First-principles data

* In replacing Hf near the interface of an amorphous HfO2 layer on amorphous InGa3Zn2O8, 0.4 Å into the amorphous HfO2 from interface 1, at a site bonded to 6 O: HISS (remark: one site in one model; shallow levels aren't counted) stable charge with the Fermi level at the VBM of amorphous InGa3Zn2O8 1 e, stable charge with the Fermi level at the CBM of amorphous InGa3Zn2O8 -1 e